Simulation summary

When Sc₄Al₃ (P6/mmm) is calculated with PBEsol, the volume is 19.8 A^3/atom. We ran HSEsol on YScCu₂ (P4/mmm) and found that its volume is 18.6 A^3/atom. When ZrTiGe2O8 (Immm) (at 2.5 GPa) is calculated with PBEsol, the volume is 10.4 A^3/atom. When Ti₂Sn₃S₄Se₆ (P3m1) is calculated with r2SCAN+rVV10, the volume is 23.5 A^3/atom. We ran r2SCAN on CsRbThSnS₄ (P2/m) and found that its volume is 30.8 A^3/atom. When TiZnB (P3̄m1) is calculated with MACE-MPA-0 (machine-learned potential), the volume is 12.6 A^3/atom. When GeSi₃ (Cmme) is calculated with r2SCAN, the volume is 21.9 A^3/atom. We ran HSEsol on Fe2RuGa3 (P4/mmm) (remark: doubtful: it relaxed to a cell whose proportions differ from the given one's by over 8%) and found that its volume is 13.1 A^3/atom. We ran PBEsol+D3(BJ) on Na₃Li₂I₅ (Imm2) and found that its volume is 31.3 A^3/atom. When CaNi₃ (R3̄m) is calculated with SevenNet-0 (machine-learned potential), the volume is 16.9 A^3/atom. When KAg2Cu3P2 (R-3m) is calculated with HSE06, the volume is 19.6 A^3/atom. When LaPdSi (I41md) (+2.25% uniaxial strain along [110]) is calculated with PBEsol, the volume is 21.9 A^3/atom.